Within PET-OMat-S (machine-learned potential), CdZn3S2Se2 [Amm2] is found to have an incompressibility of 57 GPa. LuZr2NbO8 [I-4] was studied in GGA-PBEsol, where its incompressibility equals 173 GPa. AgGa4AlSe8 [P-42m] was studied in GGA-PBEsol, where its incompressibility equals 39 GPa. Within MACE-MPA-0 (machine-learned potential), NbNiAl [F-43m] is found to have an incompressibility of 145 GPa. Within SOGGA, Sr3CaAu2Sb2 [P-4m2] is found to have an incompressibility of 46 GPa. LuWO4 [Cmmm] was studied in GGA-PBEsol, where its incompressibility equals 201 GPa. Within GGA-PBEsol, Mo3In [Pm-3n] is found to have an incompressibility of 228 GPa. CaRu2Sb2 [I4/mmm] was studied in GGA-PBEsol, where its incompressibility equals 103 GPa. NbPdGe [I4mm] was studied in SevenNet-l3i5 (machine-learned potential) (remark: doubtful: it relaxed to a cell whose proportions differ from the given one's by over 8%), where its incompressibility equals 170 GPa. GaY2Ag [Fm-3m] was studied in GGA-PBEsol, where its incompressibility equals 74 GPa. Y3BiO4Se2 [Amm2] was studied in GGA-PBEsol, where its incompressibility equals 88 GPa. Within PET-OMAD-S (machine-learned potential), BaCaLa2Rh [P4/mmm] is found to have an incompressibility of 31 GPa. Within GGA-PBEsol, Ba4LiZn3Ge4 [I-42m] is found to have an incompressibility of 32 GPa. Within r²SCAN, Ag2CuRu [P4mm] is found to have an incompressibility of 153 GPa. Within HSE, ZrAlB4 [Pmmm] (1 + 1 superlattice) is found to have an incompressibility of 230 GPa. Within GGA-PBEsol, BaYAgSe3 [Cmcm] is found to have an incompressibility of 49 GPa. Hf2NiS4 [Cm] was studied in MACE-MPA-0+D3(BJ) (machine-learned potential), where its incompressibility equals 94 GPa. Cd3ZnTe4 [P-4m2] was studied in GGA-PBEsol, where its incompressibility equals 44 GPa. Within MACE-MPA-0 (machine-learned potential), Cu10InSn [C2/m] is found to have an incompressibility of 114 GPa. Mg3Te2Cl2 [I213] was studied in PET-MAD-S 1.6 (machine-learned potential), where its incompressibility equals 35 GPa. Within GGA-PBEsol, SrPd4In [F-43m] is found to have an incompressibility of 117 GPa. Ag4Pt2InAl [P-6m2] was studied in HSE, where its incompressibility equals 110 GPa. Within GGA-PBEsol, Mg6AgGa2 [P-62m] is found to have an incompressibility of 51 GPa. Within PET-OMAD-S (machine-learned potential), In2Ga4AsP3BiSb [C2] is found to have an incompressibility of 58 GPa.